formula	space group	functional	C24 [GPa]	C25 [GPa]	C26 [GPa]	C34 [GPa]	C35 [GPa]	C36 [GPa]
silver zinc nickel fluoride Ag2ZnNiF6	P-1	r²SCAN+U	-6.3	3.9	7.2	-7.1	6.6	-21.0